Simulation summary

At the r2SCAN+D3(BJ)+SOC level, a neutral N interstitial defect ($\mathrm{N_{i}}$) in tetragonal intermetallic SrMgAlSn$_2$ [I$\bar{4}$m2] (45-atom cell, chemical potentials of the pure elements) (remark: doubtful: it includes the strain energy of another functional's geometry) shows a defect formation enthalpy ΔH$_f$ of -0.35 eV. At the PET-MAD-S 1.6 (machine-learned potential) level, a neutral Pt-on-Sc antisite (next to 8 Pt and 6 Sc) in Sc5Pt4Ga [P4/mmm] (40-atom cell, from the pure elements) shows a defect formation enthalpy ΔH$_f$ of 0.50 eV. At the vdW-DF-cx level, a neutral As vacancy (site 1 of 2) in K2As3 [Fmmm] (30-atom cell, K-rich) (remark: doubtful: it includes the strain energy of another functional's geometry) shows a defect formation enthalpy ΔH$_f$ of 0.33 eV. At the r2SCAN+D3(BJ) level, a neutral Ga antisite on the Sb site ($\mathrm{Ga_{Sb}}$) (site 3 of 8) in monoclinic ordered Ga$_{0.125}$Al$_{0.875}$Sb [Cm] (32-atom cell, chemical potentials of the pure elements) (remark: doubtful) shows a defect formation enthalpy ΔH$_f$ of 2.08 eV. According to PBEsol, a neutral Al self-interstitial ($\mathrm{Al_{i}}$) in trigonal gallium aluminum nitride Ga$_2$AlN$_3$ [P31m] (36-atom cell, chemical potentials of the pure elements) has a defect formation enthalpy ΔH$_f$ of 7.85 eV. According to SevenNet-0 (machine-learned potential), a neutral As self-interstitial ($\mathrm{As_{i}}$) in monoclinic InGa$_5$P$_5$As [Cm] (36-atom cell, chemical potentials of the pure elements) has a defect formation enthalpy ΔH$_f$ of 1.41 eV. According to PET-MAD-S 1.6 (machine-learned potential), a neutral Y-on-Ag antisite in YAg [Pm-3m] (32-atom cell, Ag-rich) has a defect formation enthalpy ΔH$_f$ of 2.57 eV. At the optPBE-vdW level, a neutral Ga-site vacancy ($\mathrm{V_{Ga}}$) (11-fold site) in rhombohedral intermetallic Mn$_3$Ga$_4$ [R$\bar{3}$m] (Ga-rich environment, 28 atoms per supercell) (remark: doubtful: it includes the strain energy of another functional's geometry) shows a defect formation enthalpy ΔH$_f$ of 1.52 eV. At the BLYP level, a neutral Sr self-interstitial ($\mathrm{Sr_{i}}$) in tetragonal Sr$_8$Sb$_5$S [I$\bar{4}$] (28-atom cell, chemical potentials of the pure elements) (remark: doubtful: it includes the strain energy of another functional's geometry) shows a defect formation enthalpy ΔH$_f$ of 0.69 eV. According to r2SCAN, a neutral Cd vacancy (site 6 of 6) in MgCd6Se6Te [R3m] (42-atom cell, from the pure elements) has a defect formation enthalpy ΔH$_f$ of 3.95 eV. At the PBEsol level, a neutral Cs-site vacancy ($\mathrm{V_{Cs}}$) in cubic cesium tantalum bromide Cs$_2$TaBr$_6$ [Fm$\bar{3}$m] (36-atom cell, chemical potentials of the pure elements) shows a defect formation enthalpy ΔH$_f$ of 2.42 eV. According to r2SCAN, a neutral Si-site vacancy ($\mathrm{V_{Si}}$) (4-fold site) in tetragonal ordered LaNi$_2$Ge$_{0.5}$Si$_{1.5}$ [P$\bar{4}$m2] (30-atom cell, chemical potentials of the pure elements) has a defect formation enthalpy ΔH$_f$ of 1.93 eV. According to HSE06, a neutral Ag antisite on the Mg site ($\mathrm{Ag_{Mg}}$) in orthorhombic potassium magnesium silver selenide KMgAgSe$_2$ [Cmme] (30-atom cell, chemical potentials of the pure elements) (remark: doubtful: it includes the strain energy of another functional's geometry) has a defect formation enthalpy ΔH$_f$ of 3.31 eV. According to r2SCAN, a neutral O-site vacancy ($\mathrm{V_{O}}$) in orthorhombic La$_2$OS$_2$ [Ibam] (30-atom cell, chemical potentials of the pure elements) has a defect formation enthalpy ΔH$_f$ of 5.47 eV. According to r2SCAN+rVV10, a neutral Y self-interstitial ($\mathrm{Y_{i}}$) in rhombohedral Y$_8$CGe$_3$Te$_4$ [R$\bar{3}$m] (32-atom cell, chemical potentials of the pure elements) (remark: doubtful) has a defect formation enthalpy ΔH$_f$ of 2.56 eV. According to PET-OMat-S (machine-learned potential), a neutral Mo-site vacancy ($\mathrm{V_{Mo}}$) (site 5 of 5) in tetragonal intermetallic TaWMo$_5$ [I4mm] (35-atom cell, chemical potentials of the pure elements) has a defect formation enthalpy ΔH$_f$ of 3.31 eV. At the r2SCAN level, a neutral Rh-on-Ni antisite (next to 4 Nb, 4 Ni and 4 Rh) in Nb2Rh3Ni3 [Pmmm] (32-atom cell, from the pure elements) shows a defect formation enthalpy ΔH$_f$ of -0.38 eV. According to LDA, a neutral Pd-site vacancy ($\mathrm{V_{Pd}}$) in rhombohedral intermetallic Sc$_4$PdNi$_2$Cu [R$\bar{3}$m] (32-atom cell, chemical potentials of the pure elements) (remark: doubtful: it includes the strain energy of another functional's geometry) has a defect formation enthalpy ΔH$_f$ of 2.74 eV. At the HSE06 level, a neutral Zn-on-Mg antisite in Sr5MgZn2 [Fmmm] (32-atom cell, from the pure elements) (remark: doubtful: it includes the strain energy of another functional's geometry) shows a defect formation enthalpy ΔH$_f$ of -0.14 eV. According to r2SCAN, a neutral Cd-site vacancy ($\mathrm{V_{Cd}}$) (next to 2 Se and 2 Te) in orthorhombic PbCd$_3$Se$_3$Te [Pmm2] (32-atom cell, chemical potentials of the pure elements) has a defect formation enthalpy ΔH$_f$ of 2.44 eV. According to SevenNet-0 (machine-learned potential), a neutral B-site vacancy ($\mathrm{v_{B}}$) (site 1 of 3) in monoclinic vanadium tungsten chromium boride VW$_3$Cr$_2$B$_4$ [C2] (30-atom cell, chemical potentials of the pure elements) has a defect formation enthalpy ΔH$_f$ of 1.38 eV. At the r2SCAN+rVV10 level, a neutral Ag antisite on the In site ($\mathrm{Ag_{In}}$) in tetragonal intermetallic Mg$_9$AgIn$_2$ [P4/mmm] (48-atom cell, chemical potentials of the pure elements) (remark: doubtful: it includes the strain energy of another functional's geometry) shows a defect formation enthalpy ΔH$_f$ of 0.27 eV. At the HSE06 level, a neutral N antisite on the C site ($\mathrm{N_{C}}$) in tetragonal Ti$_2$VCN$_2$ [I4/mmm] (30-atom cell, chemical potentials of the pure elements) (remark: doubtful: it includes the strain energy of another functional's geometry) shows a defect formation enthalpy ΔH$_f$ of -1.23 eV. At the r2SCAN+rVV10 level, a neutral B-site vacancy ($\mathrm{V_{B}}$) (next to 3 N) in orthorhombic B$_5$N$_4$P [Imm2] (70-atom cell, chemical potentials of the pure elements) (remark: doubtful: the cell isn't fully relaxed) shows a defect formation enthalpy ΔH$_f$ of 3.46 eV. At the LDA level, a neutral Na-site vacancy ($\mathrm{V_{Na}}$) in tetragonal sodium zinc antimonide (NaZnSb) [P4/nmm] (-1.5% biaxial (001) strain, 24-atom supercell, elemental reference states) (remark: doubtful: it includes the strain energy of another functional's geometry) shows a defect formation enthalpy ΔH$_f$ of 1.19 eV. According to TM, a neutral Cu-site vacancy ($\mathrm{V_{Cu}}$) (site 1 of 2) in tetragonal intermetallic Zr$_4$FeCu$_3$ [P4/mmm] (32-atom cell, chemical potentials of the pure elements) (remark: doubtful: it includes the strain energy of another functional's geometry) has a defect formation enthalpy ΔH$_f$ of 1.39 eV. According to MACE-MPA-0 (machine-learned potential), a neutral Ir-site vacancy ($\mathrm{V_{Ir}}$) in tetragonal intermetallic CrIrPt$_2$ [P4/mmm] (32-atom cell, chemical potentials of the pure elements) has a defect formation enthalpy ΔH$_f$ of 1.24 eV. At the MACE-MPA-0 (machine-learned potential) level, a neutral Pt antisite on the Zn site ($\mathrm{Pt_{Zn}}$) (12-fold site) in orthorhombic intermetallic Pt$_5$Zn$_6$ [Immm] (Zn-rich environment, 33 atoms per supercell) shows a defect formation enthalpy ΔH$_f$ of 2.01 eV. According to PET-OMAD-S (machine-learned potential), a neutral Al-on-Ti antisite (site 1 of 2) in Al4Ti3C6 [R-3m] (52-atom cell, from the pure elements) has a defect formation enthalpy ΔH$_f$ of 2.97 eV. According to r2SCAN-L, a neutral W-on-Se antisite (next to 2 Mo and 1 V) in WMo2VSe8 [Pmm2] (24-atom cell, from the pure elements) (remark: doubtful: it includes the strain energy of another functional's geometry) has a defect formation enthalpy ΔH$_f$ of 3.99 eV. At the HSE06 level, a neutral Ag antisite on the Sb site ($\mathrm{Ag_{Sb}}$) in cubic silver bismuth antimonide Ag$_4$BiSb [F$\bar{4}$3m] (48-atom cell, chemical potentials of the pure elements) (remark: doubtful: it includes the strain energy of another functional's geometry) shows a defect formation enthalpy ΔH$_f$ of -0.47 eV. At the PBEsol level, a neutral Zr antisite on the Sn site ($\mathrm{Zr_{Sn}}$) (site 1 of 2) in tetragonal intermetallic Au$_4$Hf$_2$ZrSn$_4$ [I$\bar{4}$2m] (33-atom cell, chemical potentials of the pure elements) shows a defect formation enthalpy ΔH$_f$ of 2.28 eV.